DFT results

strained cells' stresses (r²SCAN+rVV10) predicts that Bi2MgTe4 (space group R-3m) has a longitudinal modulus, as AMSET was given it of 57 GPa.
strained cells' stresses (r²SCAN) gives ordered SnSe0.2S0.8 (space group Ama2) (temperature: 600, bands: hse06, carriers: holes, doping: 19) a longitudinal modulus, as AMSET was given it of 38 GPa.
strained cells' stresses (r²SCAN+rVV10) gives Ga4SnTe9 (space group P4) (temperature: 600, bands: hse06, carriers: electrons, doping: 19) a longitudinal modulus, as AMSET was given it of 50 GPa.
strained cells' stresses (r²SCAN+rVV10) gives ordered CdSe1.5S0.5 (space group Pm) a longitudinal modulus, as AMSET was given it of 84 GPa.
strained cells' stresses (r²SCAN) gives TaCoSi (space group F-43m) (temperature: 600, bands: hse06, carriers: holes, doping: 19) a longitudinal modulus, as AMSET was given it of 387 GPa.
strained cells' stresses (r²SCAN+rVV10) gives SnGeO3 (space group R-3) (temperature: 300, carriers: holes, doping: 19) a longitudinal modulus, as AMSET was given it of 93 GPa.
strained cells' stresses (r²SCAN+rVV10) predicts that PbZrS3 (space group Pnma) (temperature: 600, bands: hse06, carriers: electrons, doping: 19) has a longitudinal modulus, as AMSET was given it of 130 GPa.
strained cells' stresses (r²SCAN) predicts that Ag2MgGeTe4 (space group Pmn21) (temperature: 900, bands: hse06, carriers: holes, doping: 19) has a longitudinal modulus, as AMSET was given it of 59 GPa.
strained cells' stresses (r²SCAN) gives SnGeSe2 (space group R3m) (temperature: 900, bands: hse06, carriers: electrons, doping: 19) a longitudinal modulus, as AMSET was given it of 40 GPa.
strained cells' stresses (r²SCAN+rVV10) predicts that pyrite-type CdS2 (space group Pa-3) (temperature: 900, bands: hse06, carriers: electrons, doping: 19) has a longitudinal modulus, as AMSET was given it of 107 GPa.
strained cells' stresses (r²SCAN+rVV10) predicts that LiZr2RhIrCuSn2 (space group R3m) has a longitudinal modulus, as AMSET was given it of 227 GPa.
strained cells' stresses (r²SCAN+rVV10) predicts that Ba2HfTe4 (space group Pbam) (temperature: 900, bands: hse06, carriers: electrons, doping: 19) has a longitudinal modulus, as AMSET was given it of 60 GPa.
strained cells' stresses (r²SCAN+rVV10) predicts that Cs2NaSn3Sb3 (space group P3m1) (temperature: 600, bands: hse06, carriers: electrons, doping: 19) has a longitudinal modulus, as AMSET was given it of 46 GPa.
r²SCAN gives rocksalt YN (space group Fm-3m) (temperature: 300, carriers: holes, doping: 19) a longitudinal modulus, as AMSET was given it of 341 GPa.
strained cells' stresses (r²SCAN) gives CuAsTeSe (space group P2_1/c) (temperature: 600, bands: hse06, carriers: holes, doping: 19) a longitudinal modulus, as AMSET was given it of 39 GPa.
strained cells' stresses (r²SCAN+rVV10) gives KCu2VTe4 (space group Ama2) (temperature: 600, bands: hse06, carriers: holes, doping: 19) a longitudinal modulus, as AMSET was given it of 38 GPa.
strained cells' stresses (r²SCAN) predicts that Se5S (space group C2) (temperature: 600, bands: hse06, carriers: holes, doping: 19) has a longitudinal modulus, as AMSET was given it of 23 GPa.
strained cells' stresses (r²SCAN+rVV10) gives KGeSb (space group Pnma) a longitudinal modulus, as AMSET was given it of 20 GPa.
strained cells' stresses (r²SCAN+rVV10) predicts that Sr4PtBi2 (space group I-42d) (temperature: 900, bands: hse06, carriers: electrons, doping: 19) has a longitudinal modulus, as AMSET was given it of 57 GPa.
strained cells' stresses (r²SCAN) gives MgHgAs8 (space group P21) (temperature: 600, bands: hse06, carriers: electrons, doping: 19) a longitudinal modulus, as AMSET was given it of 71 GPa.
strained cells' stresses (r²SCAN+rVV10) gives Mg3HgCd2Sb12 (space group C2) (temperature: 600, bands: hse06, carriers: holes, doping: 19) a longitudinal modulus, as AMSET was given it of 54 GPa.
strained cells' stresses (r²SCAN) predicts that NaTl6In7S14 (space group R-3) (temperature: 600, bands: hse06, carriers: electrons, doping: 19) has a longitudinal modulus, as AMSET was given it of 88 GPa.
strained cells' stresses (r²SCAN) predicts that KBa3Ce3PaAs8 (space group R-3m) (temperature: 600, bands: hse06, carriers: holes, doping: 19) has a longitudinal modulus, as AMSET was given it of 95 GPa.
strained cells' stresses (r²SCAN) gives BaSrAuSb (space group P4/nmm) (temperature: 300, bands: hse06, carriers: holes, doping: 19) a longitudinal modulus, as AMSET was given it of 66 GPa.
strained cells' stresses (r²SCAN) predicts that orthorhombic SiAs2 (space group Pbam) (temperature: 300, bands: hse06, carriers: holes, doping: 19) has a longitudinal modulus, as AMSET was given it of 36 GPa.
strained cells' stresses (r²SCAN+rVV10) gives HgIn2Te4 (space group P-42c) (temperature: 600, bands: hse06, carriers: holes, doping: 19) a longitudinal modulus, as AMSET was given it of 52 GPa.
strained cells' stresses (r²SCAN) gives InS (space group Pnnm) (temperature: 300, bands: hse06, carriers: electrons, doping: 19) a longitudinal modulus, as AMSET was given it of 53 GPa.
strained cells' stresses (r²SCAN) gives Na3HTe (space group Pnma) a longitudinal modulus, as AMSET was given it of 37 GPa.
strained cells' stresses (r²SCAN+rVV10) predicts that Sn3TeSe2 (space group P2_1/c) (temperature: 600, bands: hse06, carriers: electrons, doping: 19) has a longitudinal modulus, as AMSET was given it of 51 GPa.
strained cells' stresses (r²SCAN) gives HgBe2Te3 (space group Fdd2) (temperature: 900, bands: hse06, carriers: holes, doping: 19) a longitudinal modulus, as AMSET was given it of 90 GPa.
strained cells' stresses (r²SCAN+rVV10) gives Mg3Sb2 (space group P-3m1) a longitudinal modulus, as AMSET was given it of 75 GPa.
strained cells' stresses (r²SCAN+rVV10) gives Mg3BiN (space group Pm-3m) (temperature: 600, bands: hse06, carriers: holes, doping: 19) a longitudinal modulus, as AMSET was given it of 167 GPa.